Formula & Symmetry & Method & Result \\
\hline
Y$_3$InO$_6$ & #148 & r2SCAN & rms displacement of Y along c at 298 K 0.067 Å; Y RMS displacement ⊥ c at 298 K 0.062 Å; rms displacement of In along c at 298 K 0.067 Å; In RMS displacement ⊥ c at 298 K 0.062 Å; rms displacement of O along c at 298 K 0.082 Å; O RMS displacement ⊥ c at 298 K 0.075 Å \\
SrGaAlS$_4$ & #125 & r2SCAN & isochoric specific heat capacity (298 K) 0.493 J/g·K \\